Computed values

formula & space group & functional & mean atomic volume [Å³ per atom] \\
\hline
Li$_{2}$CdBr$_{4}$ & P-42m, No. 111 & r²SCAN+D3(BJ)-ATM & 28 \\
RbKSrCaSb2 & Pmm2 & PET-OMat-S (machine-learned potential) & 43 \\